{"compound": "thermal molybdenum ALD on Mo(110) with (EtC6H5)2Mo pulsed first and H₂O second", "system": "doses: 10 Pa for 2 s then 100 Pa for 10 s, with 5 s purges, PhEt: ethylbenzene", "method": "a mean-field microkinetic model on optB88-vdW//rev-vdW-DF2 (worse than guessing on published processes)", "remark": "this model missed its lab check; the model has no sink for the precursor's carbon, so any that stays limits growth; saturation is unsure, as dense layers rebuild the surface; self-limited growth, with solid MoC favoured", "net per-cycle Mo growth at 400 °C [atoms/nm²]": 0.38}